gaseous CoCl2(thf), thf: tetrahydrofuran; PBE0-D3(BJ); Co-L bond length (L bound through Cl): 2.145 Å; Co-L bond length (L bound through O): 2.006 Å; IAO atomic charge at the Co center: 1.22 e; central-atom Co charge from Bader charge analysis: 1.22 e
the gas-phase abstraction CoCl2 + H → CoCl + HCl; ωB97X-D3(BJ); r(Co–Cl) of the reacting bond in the first reactant: 2.09 Å; MBO of the reacting Co–Cl bond in reactant 1: 1.13; atomic charge of Co in the first reactant from Hirshfeld population analysis: 0.44 e